Computed values

Experiment gives bulk SiC (2H, P63mc) a band gap of 3.2 eV. With HSE06@PBE, we obtain for a (11-20) slab of 2H-silicon carbide (H-terminated 6.2 Å slab) a calculated band gap of 4.42 eV.